When Li2InYSe4 in P2/m is calculated with r2SCAN meta-GGA, the energy of formation is -1.46 eV per atom.
We ran DFT (PBEsol) on Cu2InAlSe4 in I-4 and found that its energy of formation is -0.50 eV per atom.
When PtCu2Al in I-4m2 (on the lattice of PtNi2Al) is calculated with HSE06 hybrid DFT, the computed band gap is 0.00 eV.
We ran r2SCAN meta-GGA on Cr5Ru3 in P4/mmm and found that its energy of formation is 0.28 eV per atom.
We ran r2SCAN meta-GGA on MgGa2HfO6 in R3 (+1.2% uniaxial strain along [11-20]) and found that its static permittivity is 15.3.
We ran DFT (PBEsol) on NiSbTe in Pmn21 and found that its resistivity at 300 K is 17.8 μΩ cm.
We ran r2SCAN meta-GGA on AlIn3N2PAs in Cm and found that its volume is 19.5 Å³ per atom.
We ran HSE06 hybrid DFT on AuAlSe2 in R-3m (on the lattice of AuAlS2) and found that its computed band gap is 1.53 eV.
We ran PET-OMAD-S (machine-learned potential) on Cu2HgIn2S5 in Cm and found that its shear modulus (Hill average) is 21.06 GPa, its Young's modulus (Hill average) is 57.28 GPa, its Poisson's ratio (Hill average) is 0.360, its longitudinal speed of sound in a polycrystal is 4.180 km/s, its transverse speed of sound in a polycrystal is 1.954 km/s and its elastic Debye temperature is 235.2 K.
We ran rVV10 on SiSTe in R-3m (+1.5% biaxial strain in the (0001) plane) and found that its lowest optical phonon at the zone centre (negative if imaginary) is 24.66 cm⁻¹.
When Fr2KIBr2 in C2/m is calculated with r2SCAN meta-GGA, the density is 4.322 g/cm³, the mean distance to the nearest neighbour is 3.599 Å, the lattice constant a is 27.23 Å, the lattice constant b is 5.158 Å, the lattice constant c is 8.940 Å and the β of the conventional cell is 109.2 °.
When CdZn2STe2 in C222 is calculated with HISS, the computed band gap is 1.06 eV.
When Cu2AuIn2 in P3m1 (on the lattice of Ni2AuIn2) is calculated with SCAN, the computed band gap is 0.00 eV.
When Ca2Co3Au in R-3m (+2% biaxial strain in the (10-10) plane, other dimensions held) is calculated with CHGNet 0.3.0 (machine-learned potential), the energy relative to the unstrained cell is 7.799 meV/atom and the mean in-plane stress, positive in tension is 3.298 GPa.
We ran PET-MAD-S 1.6 (machine-learned potential) on Cd2Be2SSe3 in Amm2 (remark: without LO-TO splitting) and found that its top optical phonon is 510 cm⁻¹.
We ran r²SCAN+rVV10 on MgC2 in P42/mnm and found that its lowest optical phonon at the zone centre (negative if imaginary) is -109.8 cm⁻¹.
When RbLiSe in P-6m2 is calculated with HSE06 hybrid DFT, the computed band gap is 3.06 eV.
We ran PET-OMat-S (machine-learned potential) on Co3Al2Ge in Cmmm and found that its shear modulus (Hill average) is 64.06 GPa, its Young's modulus (Hill average) is 170.3 GPa, its Poisson's ratio (Hill average) is 0.329, its longitudinal speed of sound in a polycrystal is 5.948 km/s, its transverse speed of sound in a polycrystal is 3.000 km/s and its elastic Debye temperature is 439.9 K.
We ran HSE06 hybrid DFT on RuRhPtAl3 in Amm2 (+3% biaxial strain in the (001) plane) and found that its volume is 13.9 Å³ per atom.
We ran DD-r²SCANH on AlSiCN in P3m1 and found that its computed smallest direct gap is 5.950 eV.
When Li2H4O2BrI in Pmm2 (+1% uniaxial strain along [001]) is calculated with DFT (PBEsol), the lowest optical phonon at the zone centre (negative if imaginary) is 46.25 cm⁻¹, the mean electronic relative permittivity is 3.286 and the long-wavelength refractive index (mean over directions) is 1.813.
We ran DFT (PBEsol) on TaFeNiAl in I-4m2 and found that its computed band gap is 0.00 eV.
When Cu2SnGaP4 in I-4 is calculated with r2SCAN meta-GGA, the resistivity at 300 K is 30.5 μΩ cm.
We ran optB86b-vdW on CrRu2Pb in R-3m (on the lattice of CrRu2Sn) and found that its density of states within about 0.4 eV of the Fermi level is 0.499 states/eV per atom and its largest spin moment on one atom is 2.344 μB.